Cu2GaAlS2Se2 in C2
functional: DFT-HSE06
calculated minimum direct energy gap: 2.198 eV

ordered Al1.5Ga2.5C3 in Pm
functional: DFT-HSE06
calculated minimum direct energy gap: 1.959 eV

ordered SnS0.2Te0.8 in Imm2, (100) biaxial strain, ε = +1.5%
functional: DFT-HSE06
calculated minimum direct energy gap: 0.499 eV

C4H4AlI3N2 in P-1, constrained to the C4H4GaI3N2 lattice
functional: r2SCAN+D3(BJ)
calculated minimum direct energy gap: 2.408 eV

CdSn3O4 in I4mm, pressure: 2 GPa
functional: HSE06+D3
calculated minimum direct energy gap: 1.705 eV

stannite Cu2HgSiTe4 in I-42m, at 1 GPa
functional: TASK
calculated minimum direct energy gap: 0.686 eV

CBrN in P4/nmm, pressure: 1 GPa
functional: DFT (LDA)
calculated minimum direct energy gap: 5.325 eV

Ga3PAsSb in P3m1, uniaxial strain ∥ [0001]: -1%
functional: DFT-HSE06
calculated minimum direct energy gap: 0.349 eV

UCu2P2O10 in C2/m, (010) biaxial strain, ε = +1%
functional: HSE03
calculated minimum direct energy gap: 3.646 eV
highest spin magnetic moment among all atomic sites: 0.785 μB

C6H5FN2 in P-1
functional: HSE06+D3(BJ)
calculated minimum direct energy gap: 4.728 eV

Cd4Mg3S2Se5 in R3m, (11-20) biaxial strain, ε = -1.2%
functional: PBEsol+D3
remark: doubtful: the gap is so narrow that the bands may be crossed or inverted
calculated minimum direct energy gap: 0.401 eV

CsLuCl2Br2 in R3m, pressure: 1 GPa
functional: HSE06@PBE
calculated minimum direct energy gap: 5.902 eV

Y2Al3BN6 in R3
functional: HSE12s
calculated minimum direct energy gap: 3.962 eV

Cd2MgZn3S6 in Pm
functional: DFT (LDA)
calculated minimum direct energy gap: 1.414 eV

ordered Hg0.5Zn0.5Te in P3m1
functional: B1WC
calculated minimum direct energy gap: 0.664 eV

SnZrO3 in Amm2
functional: DFT-HSE06
calculated minimum direct energy gap: 3.430 eV
reciprocal of the direction-averaged inverse hole effective mass: 0.548 m0

MgAg2ZrSe4 in I-4, (001) biaxial strain, ε = +1.2%
functional: M06-SX
calculated minimum direct energy gap: 3.433 eV
reciprocal of the direction-averaged inverse hole effective mass: 1.038 m0

C4O2Se4 in P21/c, (010) biaxial strain, ε = +1.5%
functional: EV93
calculated minimum direct energy gap: 2.808 eV

RbYIn2I6 in R3
functional: DFT-HSE06
calculated minimum direct energy gap: 3.345 eV
reciprocal of the direction-averaged inverse hole effective mass: 0.836 m0

MgPbSeTe in Pmm2
functional: DFT-PBEsol
remark: doubtful: the gap is so narrow that the bands may be crossed or inverted
calculated minimum direct energy gap: 0.360 eV

CsSe3 in P-1
functional: r2SCANh
calculated minimum direct energy gap: 1.579 eV

AlGaTeSSe in Pc, +1.12% shear strain between [100] and [010]
functional: DFT-HSE06
calculated minimum direct energy gap: 2.893 eV

SeOH2 in Pca21, pressure: 6 GPa
functional: RS-DDH
calculated minimum direct energy gap: 3.244 eV

Hf4ZrSnN8 in Amm2, uniaxial strain ∥ [010]: -1.2%
functional: DFT-PBEsol
remark: doubtful: the gap is so narrow that the bands may be crossed or inverted
calculated minimum direct energy gap: 0.414 eV